{"formula": "clean c-TaN(100) with a distorted structure", "case": "C atom (bonded to 3 H and C) of intact adsorbed Pt(MeCp)Me3, coverage 0.65 per nm²", "xc": "r2SCAN ΔSCF on r2SCAN+rVV10 geometries", "remark": "its lab check passed, but had no case like this; the thin slab distorts; the surface is metastable, as it has a lower form; partly dissociated, with a bond stretched by over 18%; the slab is probably too thin, so it may be 0.4 eV off; the hole is probably overscreened in this small cell", "core-level C 1s binding energy (from the Fermi level, calibrated to one measured line) [eV]": 285.82}